First-principles data

RbBaMn₄As₄ (P4/mmm) was studied in r2SCAN+DMFT at 600 K with no U on the anions and a fixed double counting, paramagnetic, from the conductivity under 0.5 eV, where its plasma energy of the conductivity under 0.5 eV by DMFT equals 1.92 eV.

Within r2SCAN, Gd₃ScO₆ (Cmc2₁) is found to have a formation energy of -3.71 eV/atom.

hexagonal MnInO₃ (P6₃cm) was studied in r2SCAN+U, where its bulk modulus equals 185 GPa.

Mn₆Ni₁₆As₇ (Fm3̄m) was studied in r2SCAN+DMFT at 600 K with a fixed double counting, paramagnetic, with an assumed rate for phonons, where its resistivity at 600 K by DMFT equals 155 μΩ cm and its paramagnet's Seebeck coefficient at 600 K by DMFT equals 21 μV/K.

Within the bands' velocities (r2SCAN, with PBEsol's spin-orbit correction), CaPtIn (Pnma) is found to have a plasma energy in r2SCAN, with any correction for spin-orbit coupling of 3.96 eV.

Within r2SCAN, Cr₃MnGa₂ (P4mm) (no spin) is found to have a formation energy of 0.14 eV/atom.

Within Boltzmann equation in r2SCAN, BaSeF (Cmce) (temperature: 300) is found to have a mean lattice thermal conductivity in r2SCAN at 300 K of 1.67 W/(m K), a lattice thermal conductivity in its worst direction at 300 K by the Boltzmann equation in r2SCAN of 1.35 W/(m K), a ratio of the best direction's lattice thermal conductivity to the worst's at 300 K by the Boltzmann equation in r2SCAN of 1.36, a mean width of the phonons, as a share of their frequency, at 300 K by the Boltzmann equation in r2SCAN of 3.62 % and a share of the lattice thermal conductivity that is tunnelling between modes at 300 K by the Boltzmann equation in r2SCAN of 10.95 %.

Mn₆AlGe (P4/mmm) was studied in r2SCAN+DMFT at 600 K with a fixed double counting, paramagnetic, with an assumed rate for phonons, where its resistivity at 600 K by DMFT equals 182 μΩ cm and its paramagnet's Seebeck coefficient at 600 K by DMFT equals 4 μV/K.

LuFe2ScO6 (P3) was studied in Boltzmann equation in r2SCAN, where its share of the lattice thermal conductivity that is tunnelling between modes in r2SCAN at 300 K equals 9.42 % and its mean width of the phonons, as a share of their frequency, in r2SCAN at 300 K equals 2.0 %.

PrPdGa₃ (I4̄m2) was studied in r2SCAN, from the optical spectrum, where its plasma energy of the free electrons equals 5.16 eV.

SrCa₃La₂As₂O₁₂ (P1) was studied in r2SCANh, where its calculated least direct gap equals 5.71 eV, its density equals 5.43 g/cm³ and its energy above competing phases equals 55 meV/atom.

Within r2SCAN+DMFT at 600 K with a fixed double counting, paramagnetic, from the conductivity under 0.5 eV, ZrCoH₃ (Cmcm) is found to have a plasma energy of the conductivity under 0.5 eV by DMFT of 3.67 eV.